Compound & Symmetry & Case & Theory & Remark & Result \\
\hline
Ca$_5$MnP$_4$ & #8 & - & DFT-r2SCAN & - & centroid of the Ca-projected phonon DOS 173 cm⁻¹; centroid of the Mn-projected phonon DOS 161 cm⁻¹; centroid of the P-projected phonon DOS 220 cm⁻¹ \\
NaAl(PO4)F & C2/c & at 300 K & DFT-r2SCAN & - & κ$_{lat}$ 5.8 W/m·K; lattice thermal conductivity κ$_{pure}$ of isotopically pure material 5.8 W/m·K; lattice thermal conductivity κ$_L$ for 100 nm grains 4.6 W/m·K; lattice thermal diffusivity α$_L$ 2.2 mm²/s; heat capacity at constant volume (C$_v$) 2.68 MJ/(m³ K); anharmonic phonon line width in % of frequency (heat-capacity-weighted average) 2.7 \\
Ni$_2$FeSbO$_6$ & #146 & absolute temperature 300 K & r²SCAN+U & - & 50% thermal conductivity accumulation frequency 74 cm⁻¹; 90% thermal conductivity accumulation frequency 176 cm⁻¹ \\
SrZnOSe & #36 & - & DFT-r2SCAN & signs depend on the cell's orientation & ionic Pockels tensor component r$_{33}$^ion -0.85 pm/V; ionic Pockels tensor component r$_{23}$^ion -0.95 pm/V; ionic Pockels tensor component r$_{51}$^ion 0.33 pm/V; ionic Pockels tensor component r$_{13}$^ion 0.33 pm/V; ionic Pockels tensor component r$_{42}$^ion -0.64 pm/V \\
Ruddlesden-Popper SrSm$_2$Al$_2$O$_7$ & - & holes & DFT-HSE06 & - & peak τ-scaled power factor σS²/τ at room temperature 12 ×10¹⁰ W/(m K² s); peak τ-scaled power factor σS²/τ at 600 K 32 ×10¹⁰ W/(m K² s); peak τ-scaled power factor σS²/τ at 900 K 48 ×10¹⁰ W/(m K² s) \\
Sr2ZnP2 & Cmc21 & - & r²SCAN and r²SCAN+rVV10 & - & static dielectric constant κ 17 \\
Ba$_2$Bi$_2$O$_2$S$_3$ & #12 & - & r²SCAN with spin–orbit coupling & - & n$_i$ at 900 K 1.7e+16 cm^-3 \\
Bi$_4$FeS$_7$ & #12 & - & DFT-r2SCAN & without LO-TO splitting & highest optical phonon frequency at Γ 304 cm⁻¹ \\